Computed values

Compound & Space group & System & Method & Remark & net spin magnetic moment per cell [Bohr magnetons] & Largest single-site spin moment (m$_{max}$) [Bohr magnetons] \\
\hline
GaIn$_{2}$P$_{3}$ & P3m1 & neutral native phosphorus interstitial, 24-atom cell & PBEsol & doubtful & 0.111 & 0.017 \\